Formula  Space group  System  Method  Remark  Result
MgTlBiCl6  P312  -  DFT-PBEsol  -  bulk modulus K 18 GPa
SrCuSi  No. 187  -  DFT (r2SCAN)  -  mean atomic volume 22.6 A^3/atom
L12 NbCo3  -  -  DFT-PBEsol  -  electron-phonon resistivity at 300 K 10.9 uOhm cm
MnInAl2  No. 139  -  DFT-PBEsol  without LO-TO splitting  top zone-centre optical mode 321 cm^-1
TiInSeS  No. 160  -  DFT-PBEsol  -  density of electronic states g(E) within roughly 0.2 eV on either side of the Fermi level 0.527 states/eV per atom; average v_F 4.041 10⁵ m/s; direction-averaged ω_p 3.596 eV; intraband plasma frequency ω_p (E ∥ ab) 4.126 eV; unscreened plasma frequency along c 2.178 eV; orientation-averaged ρλ product 18.21 10⁻¹⁶ Ω m²
Na3As-type trisodium phosphide  -  -  DFT-PBEsol  -  shear modulus (VRH average) 15.92 GPa; E_Hill 39.82 GPa; C11 53.18 GPa; C12 21.31 GPa; C13 6.73 GPa
Cu2GaAlTe4  I-4  -  DFT (r2SCAN)  -  mean atomic volume 27.4 A^3/atom
ordered Cd0.5Zn1.5AuAg3  No. 12  -  r2SCAN+SOC  doubtful: it includes the strain energy of another functional's geometry  formation enthalpy -0.07 eV atom⁻¹
Cu2InScO4  No. 12  -  DFT-PBEsol  -  lowest ω_opt(Γ) (< 0 if imaginary) 60.68 cm^-1; κ_l,avg (300 K) 13.29 W/(m·K); isotopically pure lattice thermal conductivity κ_pure at room temperature, averaged over x, y and z 13.40 W/(m·K)
Zr3O  No. 167  -  DFT-PBEsol  doubtful  electron-phonon resistivity at 300 K 56.9 uOhm cm
ZnHfO3  R3c  -  DFT (r2SCAN)  without LO-TO splitting  top zone-centre optical mode 758 cm^-1
ordered Mg0.5Zn0.5Te  No. 115  +2.4% axial strain along [001] at fixed cross-section  DFT (r2SCAN)  -  E(ε) − E(0) 3.227 meV per atom; uniaxial stress σ (positive in tension) 1.443 GPa
NbMn4Mg  No. 216  -  MACE-MPA-0 (machine-learned potential)  without LO-TO splitting  top zone-centre optical mode 245 cm^-1
HfMoGe  No. 62  -  DFT (r2SCAN)  -  unit-cell edge length a 6.978 angstrom; lattice constant b 3.531 angstrom; c-axis length 8.315 angstrom; ρ_calc 11.25 g/cc; nearest-neighbor distance averaged over all atoms 2.624 angstrom; shortest center-to-vertex distance in the Hf coordination polyhedron 2.753 angstrom
SbAsN2O2  No. 1  -  PBE0  -  calculated energy band gap 4.01 eV
In2Ga3As4Sb  I-4m2  -  DFT-PBEsol  -  formation enthalpy -0.19 eV atom⁻¹
CsLiHgTe2  No. 67  -  PET-MAD-S 1.6 (machine-learned potential)  -  mean atomic volume 37.0 A^3/atom
wolframite-type gallium orthotantalate  -  biaxially strained by -1.2% in the (001) plane  DFT (r2SCAN)  -  mean atomic volume 10.4 A^3/atom
RbScS2  No. 166  -  DFT-PBEsol  -  calculated E_g^dir 2.438 eV
Y10CuAu  No. 139  fixed La10CuAu cell  PET-OMat-S (machine-learned potential)  without LO-TO splitting  top zone-centre optical mode 127 cm^-1
Ag2MnSnS4  No. 121  -  DFT (LDA)  -  maximum atom-resolved spin moment 4.533 μB
Ca4GeAs  P4/mmm  on the lattice of Ca4SnAs  hybrid DFT (HSE06)  -  density of electronic states g(E) within roughly 0.2 eV on either side of the Fermi level 0.396 states/eV per atom
Ni3Sb  No. 221  -  HISS  without LO-TO splitting  top zone-centre optical mode 264 cm^-1
SrBeSbH  No. 156  fixed CaBeSbH cell  hybrid DFT (HSE06)  -  calculated energy band gap 1.92 eV
lead(IV) fluoride  No. 139  biaxially strained by +1.5% in the (001) plane  HSE06@PBE  -  calculated energy band gap 3.67 eV
CaPdAgGa  R3m  -  PET-OMAD-S (machine-learned potential)  -  C44 19.56 GPa; Poisson's ratio (Hill) 0.313; v_L (polycrystal) 3.523 km/s; polycrystalline shear wave velocity 1.837 km/s; Debye temperature (elastic) 224.7 K
Pb4CdSe2Te3  No. 160  -  DFT (r2SCAN)  doubtful  average electron effective mass 0.18 m_0
Mo2Ru3  No. 139  -  DFT (r2SCAN)  -  formation enthalpy 0.23 eV atom⁻¹
bismuth oxysulphide  No. 164  biaxially strained by -2% in the (0001) plane  DFT-PBEsol  -  mean atomic volume 17.9 A^3/atom
Zr2PdCu2  No. 139  -  AM05  doubtful: it includes the strain energy of another functional's geometry  formation enthalpy -0.28 eV atom⁻¹
Mn3MoRu2  No. 123  -  TM  doubtful  magnetic moment 1.24 Bohr magnetons per atom
Ti5Cr  P4/mmm  -  DFT (LDA)  -  density of electronic states g(E) within roughly 0.2 eV on either side of the Fermi level 1.814 states/eV per atom